{"formula": "InGaZnO4:Re (R3m, 11.1% substitution on the Ga site, [Re] = 1.4×10²¹ cm⁻³)", "case": "Ga and Zn on separate crystal planes, periodically arranged neutral dopants, cell fixed to the undoped r2SCAN one, site point group m, spin-orbit interaction omitted", "xc": "HSE06 on r²SCAN geometries", "remark": "not checked against measurements; another form is close in energy, and other methods may prefer it", "calculated Ē_IB,maj − E_VBM of the lowest in-gap impurity band [eV]": 1.41, "calculated bottom of the lowest-lying majority-spin impurity band within the bandgap, relative to the VBM [eV]": 1.39, "calculated top of the lowest majority-spin impurity-derived gap band above Ev [eV]": 1.41, "occupancy f of the lowest majority-spin impurity band (IB) in the gap [%]": 100, "localisation on the Re atom of the lowest majority-spin in-gap impurity band [%]": 66, "rhenium-neighbour weight of the lowest majority-spin impurity band in the gap [%]": 22}
{"formula": "α-Ga2O3 (R-3c) with Ce on 6.25% of the Ga sites (2.6×10²¹ cm⁻³)", "case": "periodic array of neutral dopants, at the undoped r2SCAN lattice, no spin-orbit coupling", "xc": "HSE06 on r²SCAN geometries", "remark": "not checked against measurements; the valence band edge is ill-defined", "calculated Ē_IB,maj − E_VBM of the lowest in-gap impurity band [eV]": 0.18, "calculated bottom of the lowest-lying majority-spin impurity band within the bandgap, relative to the VBM [eV]": -0.02, "calculated top of the lowest majority-spin impurity-derived gap band above Ev [eV]": 0.30, "occupancy f of the lowest majority-spin impurity band (IB) in the gap [%]": 100, "localisation on the Ce atom of the lowest majority-spin in-gap impurity band [%]": 7, "cerium-neighbour weight of the lowest majority-spin impurity band in the gap [%]": 45}
{"formula": "BAs:O (F-43m, [O] = 1.1×10²¹ cm⁻³, 3.12% of the As sublattice)", "case": "periodic dopants (q = 0, site sym. mm2), undoped r2SCAN cell, w/o SOC", "xc": "TASK on r²SCAN geometries", "remark": "not checked against measurements; another form is close in energy, and other methods may prefer it", "calculated Ē_IB,maj − E_VBM of the lowest in-gap impurity band [eV]": 0.28, "calculated bottom of the lowest-lying majority-spin impurity band within the bandgap, relative to the VBM [eV]": 0.10, "calculated top of the lowest majority-spin impurity-derived gap band above Ev [eV]": 0.43, "occupancy f of the lowest majority-spin impurity band (IB) in the gap [%]": 100, "localisation on the O atom of the lowest majority-spin in-gap impurity band [%]": 5, "oxygen-neighbour weight of the lowest majority-spin impurity band in the gap [%]": 44}